Calculated properties

Within r²SCAN on PBEsol geometries, randomly distributed Zr_Al substitutional defects in NiAl (space group Pm-3m, #221) (6.1 defects per 100 lattice sites, i.e. 12% of the Al sublattice) is found to have an electronic density of states at the Fermi energy, N(EF) of 0.41 states/(eV atom).

Within RPBE//rev-vdW-DF2, dissociation of adsorbed O2 into 2 adsorbed O on Ru(0001) precovered with 1.3 hexafluoroacetylacetonate per nm² (1.59 nm² cell, hfac: hexafluoroacetylacetonate) (remark: any barrier to entering the layer is left out; no saddle was found on the path; the top lies below the separated reactants or products) is found to have an Ea,app along the proposed path (gas-phase reactant as reference) of -1.35 eV.